r²SCAN+U+rVV10 predicts that KNiFe2Cl8 in C2/m has a mean Bader charge on potassium atoms of 0.89 e, a mean Bader charge on nickel atoms of 1.19 e, a mean Bader charge on iron atoms of 1.49 e and a mean Bader charge on chlorine atoms of -0.63 e.
DFT (r2SCAN) gives Ca6N3HI2 in P-3m1 a mean Bader charge on calcium atoms of 1.43 e, a mean Bader charge on nitrogen atoms of -2.04 e, a mean Bader charge on hydrogen atoms of -0.82 e and a mean Bader charge on iodine atoms of -0.82 e.
DFT (r2SCAN) gives Sc2Pt3Ge2 in Pbam a mean Bader charge on scandium atoms of 1.67 e, a mean Bader charge on platinum atoms of -1.15 e and a mean Bader charge on germanium atoms of 0.05 e.
DFT (r2SCAN) gives BaGa4O7 in P63/m a mean Bader charge on barium atoms of 1.63 e, a mean Bader charge on gallium atoms of 1.96 e and a mean Bader charge on oxygen atoms of -1.35 e.
DFT (r2SCAN) predicts that orthorhombic NbCrCo in Amm2, #38 has a mean Bader charge on niobium atoms of 0.84 e, a mean Bader charge on chromium atoms of -0.08 e and a mean Bader charge on cobalt atoms of -0.75 e.
DFT (r2SCAN) predicts that rhombohedral ScCr2GeS6 in R3, #146 has a mean Bader charge on scandium atoms of 1.86 e, a mean Bader charge on chromium atoms of 1.41 e, a mean Bader charge on germanium atoms of 1.21 e and a mean Bader charge on sulfur atoms of -0.98 e.
r²SCAN+rVV10 predicts that monoclinic C5H3N2S2 in P2_1, #4 has a mean Bader charge on carbon atoms of 0.16 e, a mean Bader charge on hydrogen atoms of 0.09 e, a mean Bader charge on nitrogen atoms of -1.30 e and a mean Bader charge on sulfur atoms of 0.78 e.
r²SCAN+rVV10 predicts that rhombohedral Sc3CF3 in R-3, #148 has a mean Bader charge on scandium atoms of 1.72 e, a mean Bader charge on carbon atoms of -2.33 e and a mean Bader charge on fluorine atoms of -0.84 e.